Simulation summary

scalar-relativistic Hartree-Fock gives a pair of neutral Ar and Sn atoms in vacuum (lowest electronic state found, classical scattering, repulsive part of the potential, vs. center-of-mass energy) (remark: not checked against measurements) a transport cross section at 100 eV of 4.66 Å², a transport cross section at 300 eV of 2.69 Å², a transport cross section at 1000 eV of 1.39 Å² and a transport cross section at 3000 eV of 0.676 Å².